First-principles data

Compound & Space group & Case & Theory & Remark & Result \\
\hline
monoclinic HfO2 & P21/c & In on Hf's site next to interstitial H, charge +1, spin 1/2, about C1 symmetry, nucleus: O with 2 Hf at 2.07 to 2.11 Å and 1 O at 2.32 Å, with the most spin & PBEsol on HSE06 geometries & - & ¹⁷O isotropic hyperfine coupling constant -27.7 MHz; anisotropic part b of the ¹⁷O hyperfine interaction (A∥ = a$_{iso}$ + 2b) -73.0 MHz; ¹⁷O quadrupole coupling constant -8.40 MHz; local spin population from Voronoi analysis 0.481 electrons \\
α-aluminum oxide & - & calcium substitutional on aluminum paired with a germanium substitutional on aluminum, charge -1, spin 1/2, about C3 symmetry, nucleus: O with 3 Al at 1.82 to 1.94 Å and 1 Ge at 2.05 Å, 2.05 Å from the atom with the most spin, mean of 3 alike & PBEsol on HSE06 geometries & this charge is never the stable one & ¹⁷O isotropic hyperfine coupling constant -115 MHz; anisotropic part b of the ¹⁷O hyperfine interaction (A∥ = a$_{iso}$ + 2b) -17.5 MHz; ¹⁷O quadrupole coupling constant 2.28 MHz; local spin population from Voronoi analysis 0.114 electrons \\
monoclinic zirconium dioxide & - & tantalum substitutional on zirconium, charge 0, spin 1/2, about C1 symmetry, nucleus: O with 3 Zr at 2.17 to 2.25 Å and 1 Ta at 2.23 Å, 2.23 Å from the atom with the most spin & DD-PBE0 on HSE06 geometries & - & ¹⁷O isotropic hyperfine coupling constant 2.35 MHz; anisotropic part b of the ¹⁷O hyperfine interaction (A∥ = a$_{iso}$ + 2b) -1.68 MHz; ¹⁷O quadrupole coupling constant -1.42 MHz; local spin population from Voronoi analysis 0.026 electrons \\
ordered Hf$_{0.5}$Zr$_{0.5}$O$_2$ & Pc & carbon substitutional on oxygen paired with a scandium substitutional on hafnium, polar orthorhombic phase, Hf and Zr in alternate (001) planes, charge 0, spin 1/2, on the O site with 2 Hf and 1 Zr at a mean 2.11 Å, about C1 symmetry, nucleus: O with 1 C at 1.39 Å, 1 Sc at 2.05 Å and 1 Zr at 2.12 Å, 1.39 Å from the atom with the most spin & PBEsol on HSE06 geometries & this charge is never the stable one & ¹⁷O isotropic hyperfine coupling constant -6.90 MHz; anisotropic part b of the ¹⁷O hyperfine interaction (A∥ = a$_{iso}$ + 2b) -25.7 MHz; ¹⁷O quadrupole coupling constant -6.25 MHz; local spin population from Voronoi analysis 0.158 electrons \\
beta-gallium(III) oxide & - & calcium substitutional on gallium paired with a nitrogen substitutional on oxygen, charge +3, spin 1/2, on the O site with 3 Ga at a mean 1.91 Å and the Ga site with 6 O at a mean 2.00 Å, about C1 symmetry, nucleus: O with 1 N at 1.36 Å and 2 Ga at 2.02 to 2.15 Å, 1.36 Å from the atom with the most spin & r2SCAN on HSE06 geometries & in a test radical the isotropic part was over 25% off the all-electron value & ¹⁷O isotropic hyperfine coupling constant -25.8 MHz; anisotropic part b of the ¹⁷O hyperfine interaction (A∥ = a$_{iso}$ + 2b) -22.7 MHz \\
low quartz (silica) & - & aluminum substitutional on silicon paired with potassium in an interstitial position, charge +1, spin 1/2, about C1 symmetry, nucleus: O with 1 Si at 1.67 Å and 1 Al at 1.79 Å, with the most spin & hybrid DFT (HSE06) & HSE06, which gave the structure, may spread the hole too far & ¹⁷O isotropic hyperfine coupling constant -46.3 MHz; anisotropic part b of the ¹⁷O hyperfine interaction (A∥ = a$_{iso}$ + 2b) -92.1 MHz; ¹⁷O quadrupole coupling constant -8.60 MHz; quadrupolar asymmetry parameter η$_Q$ 0.74; local spin population from Voronoi analysis 0.574 electrons; spin-up minus spin-down s occupation in the atom's PAW sphere 0.010 electrons \\
zinc oxide & - & lithium substitutional on zinc paired with a sulfur substitutional on oxygen, charge 0, spin 1/2, about Cs symmetry, nucleus: O with 1 Li at 1.88 Å and 3 Zn at 1.94 to 1.95 Å, 3.17 Å from the atom with the most spin & DD-PBE0 on HSE06 geometries & this charge is never the stable one & ¹⁷O isotropic hyperfine coupling constant -11.9 MHz; anisotropic part b of the ¹⁷O hyperfine interaction (A∥ = a$_{iso}$ + 2b) -10.9 MHz; ¹⁷O quadrupole coupling constant 2.71 MHz; local spin population from Voronoi analysis 0.064 electrons \\
alpha-quartz germania & P3$_1$21 & hafnium substitutional on germanium paired with a silicon substitutional on germanium, charge +1, spin 1/2, about C1 symmetry, nucleus: O with 1 Si at 1.61 Å and 1 Ge at 1.76 Å, 2.57 Å from the atom with the most spin & r2SCAN on HSE06 geometries & HSE06, which gave the structure, may spread the hole too far; in a test radical the isotropic part was over 25% off the all-electron value & ¹⁷O isotropic hyperfine coupling constant -4.60 MHz; anisotropic part b of the ¹⁷O hyperfine interaction (A∥ = a$_{iso}$ + 2b) -8.53 MHz \\